Calculated properties

1. low-density amorphous InGaZnO₄ (5.53 g/cm³), O atom (neighbours Ga at 1.82 Å (which has 4 O), Ga at 1.89 Å (4 O), Zn at 1.97 Å (4 O)), sample 7, generated by quenching, no defect introduced, smeared by 1 eV, energy axis anchored to the peak position measured for ZnO: LAK with a full core hole on r²SCAN geometries (remark: not checked against measurements; a learned potential made the glass) height of the only peak in the O K-edge absorption cross-section 1.64 Mb
2. W replacing Al at the Σ5 (310) symmetric tilt boundary about [001] in the θ phase CuAl₂, Al-site substitution at the site of greatest compression, GB area per solute 0.91 nm²: r2SCAN meta-GGA (remark: not checked against measurements) E_seg relative to a substitutional site in bulk CuAl₂ (negative if bound) 0.39 eV
3. bare α-Al2O3(0001), gain peak (mostly the rock of CH3 bonded to N; the highest in wavenumber of 4 such) in the infrared difference spectrum (after less before, reacting groups only, field normal to the surface, 20 cm-1 line width) of the step SiMe2(NMe2)2 → SiMe2(NMe2)* + NMe2*, 1.4 nm² cell: r²SCAN+rVV10 (remark: such values missed their lab check in r2SCAN+rVV10; other bonds also changed, which the equation doesn't show; the product may have lower forms) ω_harm 1283 cm⁻¹
4. inward diffusion of O at the N-terminated ε-TaN(10-11) surface, the most weakly bound atom of an adsorbed layer of 4.8 O atoms/nm² (4 per cell), with the others left on the surface, from its most stable site on the surface to that up to 2.15 Å deep: RPBE on rescaled rev-vdW-DF2 geometries (remark: not checked against measurements; the saddle leads to a state with a displaced host atom; the saddle leads to a state with another adatom moved) zero-point-exclusive overall barrier height 2.87 eV
5. diamond(111) with each topmost C atom bonded to one H atom, band of the rock of CH3 bonded to N (the 2nd highest in wavenumber of 4 such; 3 modes per cell) at the reacting site after the step C-H* + Hf(NMe2)4 → C-Hf(NMe2)3* + HNMe2, A_cell = 0.9 nm²: GGA-PBEsol (remark: not checked against measurements; the product may have lower forms) IR intensity per cell with the field normal to the surface 4.4 km/mol
6. wurtzite BeO in P63mc, B on Be's site next to interstitial H, charge 0, atom: B with 1 H at 1.14 Å and 3 O at 1.51 to 1.52 Å, part of the defect: HSE06 ΔSCF on r²SCAN geometries (remark: such values missed their lab check, which had only other elements) B 1s binding energy minus that of boron substituting for beryllium in charge state +1 -2.35 eV
7. the aqueous cleavage of the Si-N bond of Si(NH2)2F-NHSiH3 (a cluster model of silicon nitride) by HCl, 3 further explicit waters, etchant at 1 mol/L, its parts already together, an alternative to the lowest path found, associative path: PBE0-D3(BJ)/SMD//B3LYP-D4 (remark: this method missed its lab check; ωB97M-V's Si-N barriers are far below those from measured etch rates) free energy of activation ΔG_act (25 °C, max. rise from reactants or any prior minimum) 75.8 kJ mol⁻¹
8. WSi2 in I4/mmm, free-standing 1.14 nm thick (110) film, 5 atomic layers, with 5.6 H atoms/nm² adsorbed in an ordered layer on the top face: r2SCAN meta-GGA separation of atomic planes 1 and 2 from the top after relaxation 2.276 Å, separation of atomic planes 2 and 3 from the top after relaxation 2.281 Å, separation of atomic planes 3 and 4 from the top after relaxation 2.273 Å
9. thermal ALD of Mo on Mo(110) from Mo(PhMe)2, then O2, then CH3OH, doses: 10 Pa for 2 s then 100 Pa for 10 s then 100 Pa for 10 s, with 5 s purges: a mean-field microkinetic model on rev-vdW-DF2 (worse than guessing on published processes) (remark: this model missed its lab check; depends on steps whose barriers are unknown; the model has no sink for the precursor's carbon, so any that stays limits growth; saturation is unsure, as dense layers rebuild the surface; self-limited growth) net GPC (Mo, 200 °C) 0.50 atoms/nm²
10. B2H6 adsorbed on bare Cu(100), coverage 0.99 per nm², intact: r²SCAN+rVV10 surface distortion energy 0.04 eV, E_def(adsorbate) 0.07 eV, interaction energy (E_int) of the distorted fragments, adsorbate and surface -0.55 eV, E_ads,nl (nonlocal dispersion part of the adsorption energy) -0.23 eV
11. reactant complex of the gas-phase oxidative addition Rh(acac) + SiHCl3 → RhH(SiCl3)(acac), triplet; acac: acetylacetonate: ωB97M-V//ωB97X-D3(BJ) (remark: not checked against measurements; a ground state's spin is unsure) enthalpy relative to the separated reactants at 298 K -65.5 kJ mol⁻¹
12. F-43m CdTe containing 2.3×10²⁰ cm⁻³ of Al_Cd defects (1.56% of Cd sites), periodic impurity array (q = 0), undoped r2SCAN+rVV10 latt. params., w/o SOC: LAK on r²SCAN geometries (remark: not checked against measurements) ratio of free-electron concentration to dopant concentration 1
13. originally adsorbate-free Si(111) in the (2×2) adatom/rest-atom reconstruction, with 15.6 Cl nm⁻² added by adsorption, reaction 1/2 Cl2(g) → Cl(surface), A = 1.53 nm² per surface cell: HSE06//r²SCAN+rVV10 (remark: r2SCAN+rVV10 missed its lab check on metals; a rebuilt layer, which a real surface needn't reach) mean reaction energy between zero coverage and this coverage -1.85 eV, average ΔE of reaction over the coverage range from 11.7 per nm² to the present coverage -0.86 eV
14. dissociation of adsorbed N₂H₄ into adsorbed NH₂NH and H on F-precovered Ir(211) (12.8 F atoms per nm²), lateral cell area: 1.09 nm²: rev-vdW-DF2 (remark: this method missed its lab check on clean surfaces' barriers; the layer rearranges into a higher form than its reference, and a lower one may exist) activation energy (E_a) relative to the adsorbed reactant state 1.73 eV
15. N dangling bond (backed by two Si) with S in place of the N near the interface of Si₃N₄ on Si(001), depth in a-Si₃N₄ = 0.4 Å, relative to interface 1: r2SCAN meta-GGA (remark: one site in one model; one charge is only metastable; the glass itself may hold the carrier; its depth differs with its charge; the same calculation in HSE06 missed its lab check) thermodynamic transition level ε(+2/+1) relative to the Si valence band maximum -0.49 eV
16. atomic carbon adsorbed on CoAl(110) exposing both Al and Co atoms: optB88-vdW//rev-vdW-DF2 (remark: the same calculation in rev-vdW-DF2 missed its lab check) formation energy with CH₄(g) and H₂(g) as reference states 1.51 eV
17. wurtzite GaN, F–Zn defect pair (Fᵢ–Zn_{Ga}), charge -1, spin 1/2, about Cs symmetry, nucleus: N with 3 Ga at 1.89 to 1.94 Å, with the most spin: PBEsol on HSE06 geometries ¹⁴N Fermi contact hyperfine constant 24.6 MHz, dipolar hyperfine coupling T of ¹⁴N (A∥ = A_iso + 2T) 33.9 MHz, ¹⁴N quadrupole coupling constant e²qQ/h 3.25 MHz, N↑ − N↓ in the atom's Voronoi cell 0.705 electrons
18. monoclinic HfO₂ in P2₁/c, No. 14, W–Sc defect pair (W_{Hf}–Sc_{Hf}), charge -1, spin 1, about C1 symmetry, nucleus: Hf with 7 O at 2.05 to 2.25 Å, 3.41 Å from the atom with the most spin: DD-PBE0 on HSE06 geometries (remark: hardly checked against measurements for such a metal; the isotropic part lacks core polarization) ¹⁷⁷Hf isotropic hyperfine parameter a_iso 8.55 MHz, ¹⁷⁷Hf dipolar HFC A_dip (A∥ = A_iso + 2A_dip) 0.26 MHz
19. protonolysis reaction MoF₅ + CH₃CH(CH₃)OH → Mo(CH₃CH(CH₃)O)F₄ + HF in the gas phase: PW6B95-D3(BJ)//ωB97X-D3(BJ) (remark: the same calculation in ωB97M-V missed its lab check on transition metals' reaction enthalpies) heat of reaction ΔH at 298 K -39.5 kJ mol⁻¹
20. Ge on Si's site near the interface of amorphous SiO2 on amorphous InGaZnO4, 2.4 Å into the amorphous SiO2 from interface 2, at a site bonded to 4 O, Fermi level at the VBM of amorphous InGaZnO4, against Ge and Si: r2SCAN meta-GGA (remark: one site in one model; not checked against measurements) E_form(q = 0) 3.75 eV
21. O interstitial near the o-HfO₂(100)/a-SiO₂ interface, 5.6 Å into the orthorhombic HfO2 from interface 2, bonded to 3 Hf + 1 O at charge 0, bonded to 3 Hf at charge -2: HSE06 hybrid DFT (remark: one site in one model; this method missed its lab check) Fermi contact coupling of 17O at the atom carrying the most spin, charge state -1 -73.8 MHz
22. zinc-blende ZnS in F-43m, Ag on Zn's site, charge -1: r2SCAN meta-GGA S Bader charge averaged over 4 atoms located 2.5 Å from the center of the defect -0.91 e, Zn Bader charge averaged over 12 atoms located 3.8 Å from the center of the defect 0.94 e
23. RuAl intermetallic in Pm3̄m, No. 221, Ir diffusion by exchange with a vacancy, substitutional on the Al site, paired with an Al vacancy, chemical potentials limited by the elemental phases or spontaneous vacancy formation, competing compounds neglected: PBEsol on r²SCAN geometries (remark: the same calculation in r2SCAN missed its lab check; an upper bound; the vacancy wasn't relaxed in its final electronic state; diffusion in real samples may be far faster) diffusion activation energy at the equilibrium vacancy concentration under Ru-rich conditions 5.58 eV, diffusion activation energy at the equilibrium vacancy concentration under Al-rich conditions 6.83 eV
24. reaction Rh(EtCp)(chd)* + O* → Rh(chd)* + cyclo[C(CH2CH3)CH(O)CHCHCH]* on Rh(100), chd: 1,3-cyclohexadiene: r²SCAN+rVV10//rev-vdW-DF2 (remark: this method puts whole depositions too far uphill) reaction energy with each species adsorbed separately -2.31 eV